Computed values

| compound | case | method | remark | result |
|---|---|---|---|---|
| interstitial H near the interface of nitrided SiO2 on 4H-SiC(11-20) | 1.5 Å into the 4H-SiC from interface 2, bonded to 1 N at charge +1, bonded to 2 Si at charge -1, Fermi level at the VBM of 4H-SiC, against H2 molecules | HISS | one site in one model; not checked against measurements | formation energy (charge +1) -0.12 eV; formation energy (charge 0) 2.22 eV |
| (110) surface of NiAl with 4.3 terrace F per nm² | etch step *AlF2 + *F → AlF3(g) (the Al is an adatom, and takes F from the terrace), cell area 0.92 nm² | r2SCAN+rVV10 | the saddle may be that of another motion | Al-F distance at the transition state (a bond that the reaction forms) 3.08 Å; lower bound on the transition state's imaginary frequency 67 cm-1 |
| gaseous HfMeCl3 | name: trichloro(methyl)hafnium | CCSD(T)//ωB97X-D3(BJ) | not checked against measurements | vertical ionization energy 10.72 eV; adiabatic ionization energy 9.78 eV; vertical electron affinity 0.06 eV; adiabatic electron affinity 0.78 eV; anion vertical detachment energy 1.84 eV |
| reaction [Pd(H2O)4]²⁺ + C6H5N3 ⇌ [Pd(C6H5N3)(H2O)3]²⁺ + H2O in aqueous solution | ligand, in any protonation state: benzotriazole | r2SCAN-D4/SMD//B3LYP-D4 with no outer waters | the same calculation in ωB97M-V/SMD missed its lab check; the method's mean absolute error on like measurements is 8.8 log units | log10 of the binding constant at 25 °C 9.7 |